DFT results

dissociation of adsorbed AlI3 into adsorbed AlI2 and I on Al/Ir-terminated IrAl(110) with 7.8 preadsorbed Cl atoms per nm², 1.02 nm² cell by rev-vdW-DF2 (remark: this method missed its lab check on clean surfaces' barriers; the barrier may be too high, as the path starts above the reactants' lowest state; the saddle is mainly another motion than the bond's breaking; it binds differently on the clean surface) → energy of the transition state less that on the clean surface, both relative to the gas 2.98 eV
adsorbed Ru(acac)2(CO)2 → adsorbed Ru(acac)(CO)2 + adsorbed acac on Ru(0001) pre-covered by H at 5.0 nm⁻², 1.59 nm² cell, acac: acetylacetonate by rev-vdW-DF2 (remark: this method missed its lab check on clean surfaces' barriers; the search may have missed a lower arrangement of the layer; DFT didn't follow the whole path; the clean surface's value is doubtful) → energy of the transition state less that on the clean surface, both relative to the gas 0.17 eV
the reaction MoO2Br2* → MoO2Br* + Br* on Si-terminated tetragonal MoSi2(112) precovered with 8.1 Cl per nm², 1.24 nm² cell by r2SCAN+rVV10//rev-vdW-DF2 (remark: the same calculation in rev-vdW-DF2 missed its lab check on clean surfaces' barriers; the layer has a lower arrangement that the search missed; the barrier may be far too high, as the path may not begin at the reactant's lowest pose; the saddle has no imaginary mode on a rigid slab; the surface itself rearranges; the layer rearranges into a higher form than its reference, and a lower one may exist; may include a further rebuilding of the surface; it binds differently on the clean surface) → energy of the transition state less that on the clean surface, both relative to the gas 4.07 eV
H2* → 2 H* on Si-terminated NiSi2(111) with 7.8 Cl atoms per nm² preadsorbed, 1.15 nm² cell by optB88-vdW//rev-vdW-DF2 (remark: the same calculation in rev-vdW-DF2 missed its lab check on clean surfaces' barriers; a stray imaginary mode, so a lower structure may lie near; DFT didn't follow the whole path; it binds differently on the clean surface) → energy of the transition state less that on the clean surface, both relative to the gas 0.36 eV
decomposition of adsorbed Si3H8 to adsorbed SiH3SiHSiH3 and adsorbed H on silicon-terminated NbSi2(10-12) with 13.7 preadsorbed silicon atoms per square nanometer, 1.53 nm² cell by optB88-vdW//rev-vdW-DF2 (remark: the same calculation in rev-vdW-DF2 missed its lab check on clean surfaces' barriers; the layer has a lower arrangement that the search missed; it binds differently on the clean surface) → energy of the transition state less that on the clean surface, both relative to the gas 0.85 eV
the reaction Si3H8* → SiH3SiH2SiH2* + H* on Co/Si-terminated CoSi(100) precovered with 3.4 CO per nm², 1.17 nm² cell by rev-vdW-DF2 (remark: this method missed its lab check on clean surfaces' barriers; the clean surface's value is doubtful) → energy of the transition state less that on the clean surface, both relative to the gas 1.00 eV
reaction SiH2I2* → SiH2I* + I* on Si-terminated IrSi(011) (axes b < a < c) precovered with 2.5 CH2CHCH2 per nm², 1.57 nm² cell by optB88-vdW//rev-vdW-DF2 (remark: the same calculation in rev-vdW-DF2 missed its lab check on clean surfaces' barriers; the saddle is mainly another motion than the bond's breaking; it binds differently on the clean surface; the clean surface's value is doubtful) → energy of the transition state less that on the clean surface, both relative to the gas 0.76 eV
reaction CH3OH* → CH3* + OH* on Rh(111) precovered with 1.9 (MeCp) per nm², 1.57 nm² cell by r2SCAN+rVV10//rev-vdW-DF2 (remark: the same calculation in rev-vdW-DF2 missed its lab check on clean surfaces' barriers; the slab's lower magnetic state isn't used; it binds differently on the clean surface; the clean surface's cell may differ in width) → energy of the transition state less that on the clean surface, both relative to the gas 0.28 eV
N2O* → N2* + O* on Ir(111) with 2.5 nm⁻² of preadsorbed N,N'-dimethylacetamidinate, 1.61 nm² cell, Me-amd: N,N'-dimethylacetamidinate by rev-vdW-DF2 (remark: this method missed its lab check on clean surfaces' barriers; the clean surface's cell may differ in width) → energy of the transition state less that on the clean surface, both relative to the gas -0.49 eV
reaction HI* → H* + I* on Mo(110) precovered with 1.7 PhEt per nm², 1.75 nm² cell, PhEt: ethylbenzene by optB88-vdW//rev-vdW-DF2 (remark: the same calculation in rev-vdW-DF2 missed its lab check on clean surfaces' barriers; the search may have missed a lower arrangement of the layer; the clean surface was searched harder than the layer; the saddle is mainly another motion than the bond's breaking; the clean surface's cell may differ in width; the clean surface's value is doubtful) → energy of the transition state less that on the clean surface, both relative to the gas 0.04 eV
reaction SiH3N(CH3)2* → N(CH3)2* + SiH3* on Si-terminated PtSi(011) (axes b < a < c) precovered with 3.8 N(CH3)2 per nm², 1.58 nm² cell by optB88-vdW//rev-vdW-DF2 (remark: the same calculation in rev-vdW-DF2 missed its lab check on clean surfaces' barriers; it binds differently on the clean surface) → energy of the transition state less that on the clean surface, both relative to the gas 0.91 eV
reaction Al(CH3)2Cl* → Al(CH3)Cl* + CH3* on Al-terminated γ-TiAl(110) precovered with 8.8 Cl per nm², 1.37 nm² cell by rev-vdW-DF2 (remark: this method missed its lab check on clean surfaces' barriers; the layer has a lower arrangement that the search missed; the barrier may be far too high, as the path may not begin at the reactant's lowest pose; the saddle has no imaginary mode on a rigid slab; the surface itself rearranges; counts from the reactant's rearranged layer; the top may be too high, as its layer is in a higher form than the reactant's; the search may have missed a lower arrangement of the layer; may include a further rebuilding of the surface; the layer is metastable; the saddle is mainly another motion than the bond's breaking; it binds differently on the clean surface) → energy of the transition state less that on the clean surface, both relative to the gas 2.56 eV